Computed values

AuAgZn2 [Fm-3m] by GGA-PBE => crystallographic density Dx 11.23 g/cm³, average nearest-neighbor distance 2.755 Å, length of lattice vector a 6.362 Å, average of the 8 shortest interatomic distances from the Ag site 2.755 Å [experimental value: a = 6.294 Å (L2_1 Cu2MnAl type, slow cooled to room temperature)]
Ti2CAl [R-3m], at 2 GPa by PET-OMat-S (machine-learned potential) => cell volume per atom 13.9 Å³/atom
AgTe₃ [Im-3m] by GGA-PBE => formation energy from the elements -0.02 eV per atom
Mo₂SSe₃, 2D sheet, +1% uniaxial strain along a shortest lattice vector by HSE (remark: doubtful) => CBM depth below vacuum 3.78 eV
AlGa₂O₆Sc [P-6m2] by MACE-MPA-0 (machine-learned potential) => bulk elastic modulus 170 GPa
CoAg [P3m1], -1% biaxial strain in the (0001) plane by EAM (force field) => cell volume per atom 14.1 Å³/atom
Fe₈Mo₃Ti [P3m1], -0.5% uniaxial strain along [0001] by LDA => calculated band-gap energy 0.00 eV
dhcp gold by MACE-MPA-0 (machine-learned potential) (remark: without LO-TO splitting) => maximum zone-center phonon frequency (no LO-TO splitting) 132 cm-1
Ga₂N₅Sc₃ [C2/m], -0.75% biaxial strain in the (100) plane by GGA-PBEsol => d_max from Sc to its first coordination shell 2.257 Å, ε⊥ (normal to the (100) plane) 0.477 %
Mn2NiAg [P4/mmm] by vdW-DF2 (remark: doubtful: it includes the strain energy of another functional's geometry) => formation energy from the elements 0.06 eV per atom
CoNiSiTa [P4mm] by PET-OMat-S (machine-learned potential) => cell volume per atom 12.8 Å³/atom
Pb3VPO8 [R3m] by r²SCAN => calculated smallest direct gap 3.534 eV
B1 tantalum(IV) carbide by PET-MAD-S 1.6 (machine-learned potential) => bulk elastic modulus 256 GPa [experimental value: bulk modulus = 283 GPa (rock salt, single crystal, from measured single-crystal elastic constants)]
AsCu₆SbSe₈ [Amm2], +1.5% biaxial strain in the (001) plane by GGA-PBEsol => average DOS within approximately ±0.4 eV of the Fermi level 0.400 states/eV per atom, total energy per atom referenced to zero strain 1.970 meV per atom, mean in-plane stress σ∥ (positive = tensile) 0.970 GPa
Pb2FeNb6O18 [R3] by PBE+U => cell volume per atom 14.8 Å³/atom
Al₄GaN₆Y [Cm] by GGA-PBE => average of the 4 shortest interatomic distances from the Y site 2.203 Å